DFT results

Formula & Symmetry & Functional & CIELAB lightness L* & a* value & b* coordinate in CIELAB colour space & Metric chroma C*$_{ab}$ \\
\hline
Ca2InGa & P4/mmm & DFT-r2SCAN & 83 & 7 & 9 & 11 \\
ZnCu$_7$Si$_2$ & I4/mmm, No. 139 & DFT-r2SCAN & 91 & -5 & 22 & 23 \\